DFT results

compound  space group  system  functional  result
HfWTi<sub>2</sub>O<sub>8</sub> (hafnium tungsten titanium oxide)  Cmm2  Sc<sub>Ti</sub> (site 2 of 2), 1 in 4  PBE  unit cell dimension a 6.688 angstrom; unit-cell parameter b 6.778 angstrom; lattice constant c 6.177 angstrom; average distance from the dopant site to its 6 nearest neighbors 2.122 angstrom; relative variation of the volume per atom 1.609 %
Sn<sub>4</sub>Se<sub>5</sub>S<sub>3</sub>  Cm  -  SevenNet-l3i5 (machine-learned potential)  bulk modulus K 30 GPa
CoNiSi<sub>2</sub> (cobalt nickel silicide)  Pmm2  (110) surface, 8.7 Å film  LDA  work function Φ 5.1 eV
NbFeCoSi (niobium iron cobalt silicide)  F-43m  -  PBE  computed band-gap energy 0.0 eV